DFT results

| Formula | Space group | Functional | Formation energy [eV per atom] |
|---|---|---|---|
| tetragonal BaPt₃Ga₄ | P4/mmm | r2SCAN | -0.8 |
| tetragonal NaIn₃P₂S₂ | P4̄m2 | PBEsol | -0.5 |
| cubic MgSr₂Zn | Fm3̄m | HSE06 | -0.1 |
| rhombohedral GaInBi₂ | R3m | HSE06 | 0.0 |
| rhombohedral In₅NAs₃Sb | R3m | HSE06 | -0.1 |
| Mg3Rh2Au | Cmmm | r2SCAN+rVV10 | -0.5 |
| tetragonal Ti₅Ru | P4/mmm | PBEsol | -0.2 |
| trigonal Ta₄VC₂N₃ | P3m1 | PBEsol | -0.9 |
| CsBaSrO6I | R3 | SevenNet-0 (machine-learned potential) | -1.7 |
| tetragonal CoCuAl | I4mm | BEEF-vdW | -0.2 |
| D019 WIr3 | P63/mmc | r2SCAN | -0.4 |
| tetragonal Hf₂Zr₂O | P4/mmm | BEEF-vdW | -1.1 |